Simulation summary

Q: What does GGA-PBEsol give for PbNiCo2O4 [P2/m]?
A: The ΔE$_f$ is -0.90 eV atom⁻¹.

Task: estimate the PET-OMat-S (machine-learned potential) result for zinc silicon nitride (ZnSiN$_2$) [#187] (remark: doubtful: it includes the strain energy of another functional's geometry).
Answer: ΔE$_f$ 0.40 eV atom⁻¹

Q: What does GGA-PBEsol give for In$_3$AlSb$_2$As$_2$ [#6]?
A: The ΔE$_f$ is -0.15 eV atom⁻¹.

Task: estimate the GGA-PBE result for Ir$_3$LaGeSi [#191].
Answer: ΔE$_f$ -0.81 eV atom⁻¹

Q: What does SevenNet-l3i5 (machine-learned potential) give for BiInGa2O6 [P-3m1]?
A: The ΔE$_f$ is -1.56 eV atom⁻¹.

Task: estimate the LDA result for Al4PAsSb2 [R3m].
Answer: ΔE$_f$ -0.32 eV atom⁻¹

Q: What does GGA-PBEsol give for GaIn$_2$As$_2$Sb [#156]?
A: The ΔE$_f$ is -0.13 eV atom⁻¹.

Task: estimate the MACE-MPA-0 (machine-learned potential) result for MnVS3 [C2/m] (remark: doubtful: it includes the strain energy of another functional's geometry).
Answer: ΔE$_f$ -0.58 eV atom⁻¹

Q: What does PET-OMat-S (machine-learned potential) give for Ga$_6$ScAlN$_8$ [#12]?
A: The ΔE$_f$ is -0.41 eV atom⁻¹.

Task: estimate the PET-OMat-S+D3(BJ) (machine-learned potential) result for InBN2 [P-4m2].
Answer: ΔE$_f$ -0.10 eV atom⁻¹

Q: What does optB88-vdW give for cadmium(II) chloride (CdCl$_2$) [#164]?
A: The ΔE$_f$ is -1.36 eV atom⁻¹.
In experiments on CdCl2 (C19, R-3m), the formation enthalpy is -391.5 kJ/mol (298.15 K).

Task: estimate the MACE-MPA-0 (machine-learned potential) result for BiNaTe$_2$ [#43].
Answer: ΔE$_f$ -0.53 eV atom⁻¹

Task: estimate the AM05 result for Al$_2$BiLaO$_6$ [#125] (remark: doubtful: it includes the strain energy of another functional's geometry).
Answer: ΔE$_f$ -2.74 eV atom⁻¹

Q: What does r²SCAN give for ZrGeSi$_2$O$_8$ [#156]?
A: The ΔE$_f$ is -2.72 eV atom⁻¹.

Q: What does WC give for rock-salt germanium monoselenide?
A: The ΔE$_f$ is -0.25 eV atom⁻¹.
As measured, GeSe (Pnma) has a formation enthalpy of -50.3 kJ/mol (298.15 K).

Task: estimate the MACE-MPA-0 (machine-learned potential) result for tin(IV) nitride (Sn$_3$N$_4$) [#159].
Answer: ΔE$_f$ 0.24 eV atom⁻¹